Computed values

* FeErO3 (space group Pnma): r2SCAN+U bulk over shear modulus 2.14, longitudinal sound speed 6.30 km/s, transverse sound speed 3.38 km/s, mean sound speed 3.78 km/s, Debye temperature 504 K, minimum lattice thermal conductivity 1.5 W/(m K)
* TaRhNiO6 (space group P4_2nm): r2SCAN meta-GGA mean spins with what they induce (Ni) 1.76 μB, mean spins with what they induce (Rh) 1.5 μB
* IrFeSc (space group Imma): r2SCAN meta-GGA site moments (Sc) -0.29 μB, site moments (Fe) 2.80 μB, site moments (Ir) 0.34 μB
* ThCr2Si2-type Co2SrSi2: r2SCAN meta-GGA permittivity at 633 nm (ε1) 3.3, permittivity at 633 nm (ε2) 13
* Sn2Ni3Y (space group P-62m): r2SCAN meta-GGA states at Fermi level with spin-orbit coupling 0.61 per eV per atom
* Sn4Zn3Ba2Ge (space group P-4m2): r2SCAN meta-GGA states at the Fermi level per eV per atom of its element (Ba 5d) 0.20, states at the Fermi level per eV per atom of its element (Zn 3d) 0.008, states at the Fermi level per eV per atom of its element (Sn 5s) 0.050, states at the Fermi level per eV per atom of its element (Sn 5p) 0.33, states at the Fermi level per eV per atom of its element (Ge 4s) 0.077, states at the Fermi level per eV per atom of its element (Ge 4p) 0.27
* GaZn2Rh4Hf (space group P4/mmm): r2SCAN meta-GGA field gradient Vzz (Hf) 0.75 ×10²¹ V/m², field gradient's asymmetry (Hf) 0.00, quadrupole coupling size (Hf) 61.1 MHz, highest NQR line (Hf) 13.1 MHz, field gradient Vzz (Rh) -2.22 ×10²¹ V/m², field gradient's asymmetry (Rh) 0.10
* Y2ScIn (space group P4/mmm): r2SCAN meta-GGA permittivity at 633 nm (ε1) -7.2, permittivity at 633 nm (ε2) 16
* Li2Cr2O7·2H2O (space group C2/c): r2SCAN meta-GGA nearest neighbours (O–H) 0.98 Å, nearest neighbours (Cr–O) 1.59 Å, nearest neighbours (Li–O) 2.00 Å
* C6H6ONBr (space group P2_1): r2SCAN+rVV10 quadrupole coupling size (N) 4.21 MHz, highest NQR line (N) 3.35 MHz, field gradient Vzz (Br) 75.2 ×10²¹ V/m², field gradient's asymmetry (Br) 0.07, quadrupole coupling size (Br) 561 MHz, highest NQR line (Br) 281 MHz
* C10H11FINO2 (space group P-1): r2SCAN+rVV10 bulk modulus 12 GPa
* CsPaN2 (space group R-3m): r2SCAN + spin-orbit coupling r2SCAN gap with the coupling 1.27 eV